FePdNi6 (P4/mmm) by PBEsol => ΔEf 0.0 eV per atom
tetragonal BaMg2Pb (P4/mmm) by LAK => ΔEf 0.0 eV per atom
RbAlHf2S5O (Amm2) by SevenNet-l3i5 (machine-learned potential) => ΔEf -1.5 eV per atom
trigonal Mg3S2Se (P3m1) by PBE+D3(BJ) (remark: doubtful: it includes the strain energy of another functional's geometry) => ΔEf -1.3 eV per atom